Simulation summary

We ran r2SCAN+rVV10 with HSE06 band edges on a Ga2AsP(100) [zincblende (110)]/Ge(100) junction, lattice match 4 and found that its barrier height for holes going from the film to the substrate is -0.700 eV and its barrier height for electrons going from the substrate to the film is 0.389 eV.
We ran r2SCAN+rVV10 with HSE06 band edges on a monoclinic Ga2O3(100)/InP(110) junction, lattice match 2 and found that its barrier height for holes going from the film to the substrate is -2.39 eV and its barrier height for electrons going from the substrate to the film is 0.391 eV.
When a MgO(100)/Hg2GeSe4(001) junction is calculated with r2SCAN+rVV10 with HSE06 band edges, the barrier height for holes going from the film to the substrate is -0.998 eV and the barrier height for electrons going from the substrate to the film is 4.57 eV.
When a BaNiO3(11-20)/CsF(100) junction is calculated with r2SCAN+rVV10 with HSE06 band edges, the barrier height for holes going from the film to the substrate is 1.65 eV and the barrier height for electrons going from the substrate to the film is -2.50 eV.
When a BaCu2S2(001)/Si(100) junction, lattice match 2 is calculated with r2SCAN+rVV10 with HSE06 band edges, the barrier height for holes going from the film to the substrate is -0.554 eV and the barrier height for electrons going from the substrate to the film is 0.362 eV.
We ran r2SCAN+rVV10 with HSE06 band edges on a Sr3BiN(100)/Si(100) junction, lattice match 2 and found that its barrier height for holes going from the film to the substrate is 0.212 eV and its barrier height for electrons going from the substrate to the film is -0.179 eV.
When a Mg2NF(001)/Ge(100) junction, lattice match 4 is calculated with r2SCAN+rVV10 with HSE06 band edges, the barrier height for holes going from the film to the substrate is -2.01 eV and the barrier height for electrons going from the substrate to the film is 0.991 eV.
When an Ag2BaS2(0001)/Sr3GaN3(0001) junction is calculated with r2SCAN+rVV10 with HSE06 band edges, the barrier height for holes going from the film to the substrate is -0.447 eV and the barrier height for electrons going from the substrate to the film is 0.118 eV.
When a SrHCl(001)/Sr3V2O8(0001) junction is calculated with r2SCAN+rVV10 with HSE06 band edges, the barrier height for holes going from the film to the substrate is -1.12 eV and the barrier height for electrons going from the substrate to the film is -1.31 eV.
When a SbI3(0001)/Bi2Se3(0001) junction is calculated with r2SCAN+rVV10 with HSE06 band edges, the barrier height for holes going from the film to the substrate is -0.496 eV and the barrier height for electrons going from the substrate to the film is 1.47 eV.
When a LaOS(110)/hexagonal MoTe2(0001) junction is calculated with r2SCAN+rVV10 with HSE06 band edges, the barrier height for holes going from the film to the substrate is 0.869 eV and the barrier height for electrons going from the substrate to the film is 2.17 eV.
We ran r2SCAN+rVV10 with HSE06 band edges on Pnma GeS(100) on Pnma AlO2H(100) and found that its barrier height for holes going from the film to the substrate is 2.56 eV and its barrier height for electrons going from the substrate to the film is -3.60 eV.
When a SnSe2(0001)/RbLaSe2(0001) junction is calculated with r2SCAN+rVV10 with HSE06 band edges, the barrier height for holes going from the film to the substrate is -0.945 eV and the barrier height for electrons going from the substrate to the film is -2.55 eV.
When a BiFeO3(11-20)/ThO2(110) junction is calculated with r2SCAN+rVV10 with HSE06 band edges, the barrier height for holes going from the film to the substrate is 0.927 eV and the barrier height for electrons going from the substrate to the film is -1.72 eV.
When a CdZnTe2(100) [zincblende (110)]/CaPtF6(01-12) junction is calculated with r2SCAN+rVV10 with HSE06 band edges, the barrier height for holes going from the film to the substrate is 3.91 eV and the barrier height for electrons going from the substrate to the film is 0.790 eV.
When I4/mmm Pr2O2Te(102) on P63mc CdSe(10-10) is calculated with r2SCAN+rVV10 with HSE06 band edges (remark: 4f levels left out), the barrier height for holes going from the film to the substrate is 1.13 eV and the barrier height for electrons going from the substrate to the film is 1.92 eV.
We ran r2SCAN+rVV10 with HSE06 band edges on a tetragonal ZrO2(001)/tetragonal BaTiO3(100) junction and found that its barrier height for holes going from the film to the substrate is -0.991 eV and its barrier height for electrons going from the substrate to the film is 1.42 eV.
We ran r2SCAN+rVV10 with HSE06 band edges on a ZnTiO3(0001)/MoSe2(0001) junction and found that its barrier height for holes going from the film to the substrate is -1.45 eV and its barrier height for electrons going from the substrate to the film is 1.91 eV.
When a XeF3(010)/TiO2(110) [P42/mnm] junction is calculated with r2SCAN+rVV10 with HSE06 band edges, the barrier height for holes going from the film to the substrate is -0.609 eV and the barrier height for electrons going from the substrate to the film is 0.248 eV.
When an AgGaS2(101)/AgAlS2(101) junction is calculated with r2SCAN+rVV10 with HSE06 band edges, the barrier height for holes going from the film to the substrate is 0.341 eV and the barrier height for electrons going from the substrate to the film is -0.580 eV.
We ran r2SCAN+rVV10 with HSE06 band edges on a tetragonal HfO2(001)/Ag2BaGeS4(001) junction and found that its barrier height for holes going from the film to the substrate is -3.00 eV and its barrier height for electrons going from the substrate to the film is 1.68 eV.
When a La2GeI2(0001)/Sc2S3(001) junction is calculated with r2SCAN+rVV10 with HSE06 band edges, the barrier height for holes going from the film to the substrate is 0.601 eV and the barrier height for electrons going from the substrate to the film is -0.695 eV.
We ran r2SCAN+rVV10 with HSE06 band edges on a LaOF(100)/Ge(110) junction, lattice match 3 and found that its barrier height for holes going from the film to the substrate is -4.04 eV and its barrier height for electrons going from the substrate to the film is 1.68 eV.
We ran r2SCAN+rVV10 with HSE06 band edges on an AlTaO4(010)/As2O5(110) junction and found that its barrier height for holes going from the film to the substrate is -0.431 eV and its barrier height for electrons going from the substrate to the film is 0.763 eV.
When a RbTbSe2(10-11)/Si(100) junction is calculated with r2SCAN+rVV10 with HSE06 band edges (remark: 4f levels left out), the barrier height for holes going from the film to the substrate is -1.09 eV and the barrier height for electrons going from the substrate to the film is 0.332 eV.
We ran r2SCAN+rVV10 with HSE06 band edges on P212121 BaSiO3(001) on R-3c PrAlO3(10-11) (remark: 4f levels left out) and found that its barrier height for holes going from the film to the substrate is 0.405 eV and its barrier height for electrons going from the substrate to the film is 1.42 eV.
We ran r2SCAN+rVV10 with HSE06 band edges on a ZnPdF6(0001)/hexagonal MoTe2(0001) junction and found that its barrier height for holes going from the film to the substrate is -3.23 eV and its barrier height for electrons going from the substrate to the film is -0.535 eV.
When F-43m CdS(110) on R-3 BaSnF6(01-12) is calculated with r2SCAN+rVV10 with HSE06 band edges, the barrier height for holes going from the film to the substrate is 4.04 eV and the barrier height for electrons going from the substrate to the film is -1.60 eV.
We ran r2SCAN+rVV10 with HSE06 band edges on P63mc CdS(11-20) on P212121 Ag2SiO3(001) and found that its barrier height for holes going from the film to the substrate is 0.128 eV and its barrier height for electrons going from the substrate to the film is 0.301 eV.
We ran r2SCAN+rVV10 with HSE06 band edges on Pnnm InS(010) on R-3m KYS2(10-14) and found that its barrier height for holes going from the film to the substrate is 0.855 eV and its barrier height for electrons going from the substrate to the film is -0.509 eV.
When a BaO2(001)/Cu2ZnSnS4(001) junction, lattice match 2 is calculated with r2SCAN+rVV10 with HSE06 band edges, the barrier height for holes going from the film to the substrate is -1.35 eV and the barrier height for electrons going from the substrate to the film is 1.17 eV.
We ran r2SCAN+rVV10 with HSE06 band edges on a SiGe(110)/GeSe(001) junction and found that its barrier height for holes going from the film to the substrate is 0.282 eV and its barrier height for electrons going from the substrate to the film is -0.0420 eV.